DFT results

We ran HSE06 on the complex formed by an O vacancy and a W dopant on a Hf site in hafnium zirconium oxide HfZrO4 (No. 7) (polar orthorhombic phase, Hf and Zr in alternate (001) planes, charge -1, spin 1/2, on the O site with 1 Hf and 2 Zr at a mean 2.11 Å, about C1 symmetry, nucleus: Hf with 7 O at 2.04 to 2.25 Å, 3.43 Å from the atom with the most spin) (remark: hardly checked against measurements for such a metal; this charge is never the stable one; the ground state is unsure; the isotropic part lacks core polarization) and found that its ¹⁷⁷Hf principal hyperfine coupling constant (smallest in magnitude) is 16.5 MHz, its principal component of A(¹⁷⁷Hf) with the second-largest magnitude is 17.2 MHz and its ¹⁷⁷Hf HFC principal value A_ii (greatest in magnitude) is 18.1 MHz. When the complex formed by an Y vacancy and a N dopant on an O site in C-type Y2O3 (charge +4, C1 symmetry, local vibrational mode: the 2nd highest of 6) is calculated with r²SCAN (remark: its lab check passed, but had no case like this), the harmonic ¹⁴N → ¹⁵N isotope shift for the defect N atom is -32.5 cm-1. We ran r²SCAN on an O atom (bonded to 1 Ga and 2 Zn; 3.45 Å from the defect) at an O vacancy (charge +2; the missing O was bonded to 2 Ga and 2 Zn; nearest metals Ga at 2.1 Å, Ga at 2.3 Å, Zn at 2.4 Å, Zn at 2.7 Å and Ga at 3.6 Å) in a-Ga-Zn-O (cation ratio Ga:Zn = 2:1) (remark: not checked against measurements; a learned potential made the glass; without the cell's charged background, about 0.2 eV higher per unit of positive charge; with the core hole its sign may differ) and found that its initial-state oxygen 1s core-electron binding energy minus its mean value in the film without defects is -0.50 eV and its initial-state O 1s core-level shift (CLS) from the same atom's binding energy in the pristine structure is -0.19 eV. When the surface reaction ZrF4* + SiCl3* → ZrF3* + SiCl3F* on the Si-terminated ZrSi2(021) surface (axes c < a < b) is calculated with rev-vdW-DF2 (remark: this method missed its lab check; further bonds break past the saddle), the reaction barrier referenced to the separately adsorbed reactants is 1.14 eV. We ran PBE0-D3(BJ)/SMD//B3LYP-D4 on Ge–O bond cleavage in Ge(OH)3-OSiH3 (a cluster model of SiGe oxide) by aqueous HF2⁻ (1 further explicit water, etchant at 1 mol/L, associative path) (remark: this method missed its lab check; with so few waters the barrier may be far off) and found that its largest free energy barrier at 25 °C measured from the reactants or any preceding minimum is 27.3 kJ/mol and its log10(k_Eyring/s⁻¹) per bond at 25 °C with 1 mol/L etchant is 8.0. We ran PBEsol on HSE06 geometries on the complex formed by a C vacancy and a Ga dopant on a Si site in 4H-SiC (No. 186) (4H polytype, charge 0, spin 1/2, on the hexagonal site of Si and the quasi-cubic site of C, about Cs symmetry, nucleus: Ga with 3 C at 1.98 to 2.00 Å, part of the defect, 3.11 Å from the atom with the most spin) (remark: rough, as it's sensitive to the k-mesh; the isotropic part lacks core polarization) and found that its A_iso(⁶⁹Ga) is -29.3 MHz and its anisotropic part (A∥ − a_iso)/2 of the ⁶⁹Ga hyperfine interaction is -2.09 MHz. We ran TASK on r2SCAN geometries on 4H-SiC (P63mc) doped with oxygen to 1.3×10²¹ cm⁻³ (2.78% of the silicon sites) (periodic array of neutral dopants, site beside 4 C (hexagonal), at the undoped r2SCAN lattice, site symmetry m, no spin-orbit coupling) (remark: not checked against measurements; another form is close in energy, and other methods may prefer it) and found that its shift of the lowest minority-spin VBM-derived level upon doping is -0.409 eV, its spectral weight of the lowest minority-spin level formed by the splitting of the top of the valence band is 11 %, its doping-induced shift of the second-lowest level of the split valence band edge (minority spin) is -0.100 eV, its spectral weight of the second-lowest VBM-derived level (minority spin) is 8 %, its doping-induced shift of the third-lowest split valence-band-edge level in the minority-spin channel is 0.038 eV and its relative spectral weight of the third-lowest level of the split VB edge, minority spin is 39 %. When intact adsorbed Pt(MeCp)Me3 on distorted cubic TaN(100) without adsorbates (coverage 0.65 per nm²) is calculated with r2SCAN on r2SCAN+rVV10 geometries (remark: the thin slab distorts; the surface is metastable, as it has a lower form; partly dissociated, with a bond stretched by over 18%), the work function Φ of the adsorbate/substrate system is 3.27 eV. When the etch step *Ga + *AsH + HCl(g) + H2O(g) → *Ga-Cl + *AsH-H + H2O(g) (HCl splitting its H-Cl bond over Ga and AsH, with H2O as the proton's relay) on GaAs(100)-(2 × 2) As-dimer surface, each dimer holding one H (1.28 nm² cell) is calculated with RPBE//r2SCAN+rVV10 (remark: not checked against measurements), the coadsorption energy of the two molecules before reaction (negative = bound) is -0.06 eV, the reaction energy from the separated reactants to the separated products is -0.37 eV, the reaction energy from the separated reactants to the adsorbed products, before desorption is -0.36 eV and the energy change on desorption of the gaseous product is -0.02 eV. When one Cl2 molecule in amorphous TiSi2O6 (at one cell's bottleneck, in a ring of 2 Ti, 4 Si and 6 O atoms, centred 2.27 Å from the nearest atom of the undisturbed glass, closest contact Cl to O 2.69 Å) is calculated with r2SCAN on r2SCAN+rVV10 geometries (remark: not checked against measurements; a learned potential made the glass; bonds of the glass change; for the intact gas, which may also react with the glass), the permeation energy barrier ΔE_perm (top of the easiest pathway through the glass, with the free gas as zero) is 1.91 eV and the E_a for diffusion (highest transition state on the easiest route through the glass vs. the most stable site) is 2.11 eV. We ran PW6B95-D3(BJ)//ωB97X-D3(BJ) on the product complex of the gas-phase ligand exchange Rh(acac)(cod) + AlH(CH3)2 → RhH(cod) + Al(acac)(CH3)2 (singlet; acac: acetylacetonate, cod: 1,5-cyclooctadiene) (remark: not checked against measurements) and found that its H − H(separated reactants) at 298 K is -223.3 kJ/mol. When the complex formed by a F dopant on an O site and a F dopant on an O site in rutile (TiO2) (charge 0, spin 1, about C2 symmetry, nucleus: Ti with 6 O at 2.00 to 2.03 Å, with the most spin, mean of 2 alike) is calculated with r2SCAN on HSE06 geometries, the spin density integrated over the atom's Voronoi cell is 0.485 electrons. We ran rev-vdW-DF2//r2SCAN+rVV10 on the reaction Ge-H* + MgCp2 → Ge-C5H5* + MgH(C5H5) (ligand's swap with surface hydrogen) on H-terminated Ge(100)-(2×1) with one H per dimer atom (1.28 nm² cell) (remark: not checked against measurements; no saddle was found) and found that its forward reaction barrier from the adsorbed state is 1.54 eV and its effective energy barrier including the desorption step (largest climb from any state to any later state) is 1.54 eV. When an isolated Sb adatom at the B-type step (triangular microfacet) on Pd(111) is calculated with transition-state theory on PBEsol (remark: the same calculation in r2SCAN+rVV10 missed its lab check on barriers; the program warned about an electronic state), the single-path rate of terrace migration by hopping at 25 °C is 1.4e+10 s⁻¹ and the single-path rate of terrace migration by hopping at 100 °C is 3.9e+10 s⁻¹. When the reaction Si-C + HBr → Si-Br + H-C of one molecule with one Si-C bond in non-crystalline SiC hydrogenated to 42 at.% H (cell formula Si40C44H60) (at one 1.88 Å bond picked for a low transition state, with the attacked Si bonded to 3 C and 1 Si, and the leaving C to 2 H and 2 Si at angles of 111°, 111° and 112° to the bond, before the molecule comes) is calculated with r2SCAN+rVV10 (remark: the glass is a bond-switching model), the Bader atomic charge Q of the attacked silicon centre is 2.12 e and the net Bader charge on the departing C is -1.38 e. When an H atom (of a hydroxyl; nearest O at 1.003 and 1.59 Å; its O has Ga at 1.99 Å (which has 5 O), Zn at 2.25 Å (4 O), In at 2.28 Å (6 O)) at interstitial H (charge +1; as a hydroxyl; nearest metals Zn at 2.3 Å, In at 2.4 Å, Ga at 2.6 Å, In at 2.6 Å and Ga at 2.8 Å) in amorphous In-Ga-Zn oxide (In:Ga:Zn = 1:2:1) is calculated with LAK on r2SCAN geometries (remark: such values missed their lab check, which had only other elements; a learned potential made the glass), the ²H NMR quadrupolar coupling parameter C_Q is 0.177 MHz and the quadrupolar asymmetry parameter η_Q is 0.04.